## TaNi3 (Pmmn)
MACE-MPA-0 (machine-learned potential) results
lowest ω$_{opt}$(Γ) (< 0 if imaginary): 92.03 1/cm

## CaBePH (P3m1, No. 156)
RPA@r2SCAN results
ΔH$_{f}$: -0.9 eV per atom

## TaTiMoS6 (P3m1)
HSE06+D3(BJ) results
computed bandgap energy: 0.0 eV

## HfAu$_{4}$Al$_{3}$ (P4/mmm, No. 123)
DFT (PBEsol) results
remark: without LO-TO splitting
ω$_{max}$(Γ): 266 1/cm

## Ag$_{6}$TeO$_{6}$ (R-3, No. 148)
HSE06 hybrid DFT results
remark: doubtful: it relaxed to a cell whose proportions differ from the given one's by over 8%
lowest ω$_{opt}$(Γ) (< 0 if imaginary): 42.86 1/cm

## Ti$_{4}$CSb$_{2}$N (P-3m1, No. 164)
r2SCAN meta-GGA results
volume: 15 Å3/atom

## Ba2ZrTiO6 (Fm-3m), +0.75% uniaxial strain along [111]
DFT (PBEsol) results
E$_{strained}$ − E$_{unstrained}$: 0.594 meV per atom
uniaxial stress (tension positive): 1.876 GPa

## RuBiSe (P2$_{1}$/c, No. 14)
PBE0 results
computed min. direct gap: 1.560 eV

## FrNaSe (P4/nmm)
DFT (PBEsol) results
volume: 34 Å3/atom

## Ta3Al5 (Fmm2)
HSE06 hybrid DFT results
volume: 17 Å3/atom

## Ti$_{3}$InB (Pm-3m, No. 221)
HSE06 hybrid DFT results
incompressibility: 141 GPa

## ZrTiW$_{4}$Mo$_{6}$ (C2/m, No. 12), on the lattice of ZrTiV4Mo6
r2SCAN meta-GGA results
lowest ω$_{opt}$(Γ) (< 0 if imaginary): 132.1 1/cm